Calculated properties

Within r2SCAN+rVV10, an N atom (in C6H18N3Ti; bonded to 2 C and Ti; one of 3 alike) of the adsorbed product of the step Si-H* + Ti(NMe2)4 → Si-Ti(NMe2)3* + HNMe2 on Si(100)-(2×1):H with H–Si–Si–H dimers (at a coverage of 0.85/nm²) (remark: the product may have lower forms) is found to have a minimum N–C bond length of 1.44 Å, a longest N–C bond length of 1.45 Å, a N–Ti bond length of 1.88 Å and a height z (z = 0 at the top heavy atom of the adsorbate-free surface) of 3.3 Å. An N atom (in C2H6N; bonded to 2 C, and to 2 Mo of the surface) of reacted Ta(NMe2)5 (split into C8H24N4Ta (on Mo and O) and C2H6N (on Mo)) on half-monolayer (2×1) phase of O in triply coordinated sites on Mo(110) (at a coverage of 0.89/nm²) was studied in r2SCAN+rVV10 (remark: other products may be lower), where its minimum N–C bond length equals 1.46 Å, its longest N–C bond length equals 1.47 Å, its closest N–Mo contact distance to the surface equals 2.17 Å, its maximum bond length r_max(N–Mo_surf) equals 2.19 Å and its height z (z = 0 at the top heavy atom of the adsorbate-free surface) equals 0.7 Å.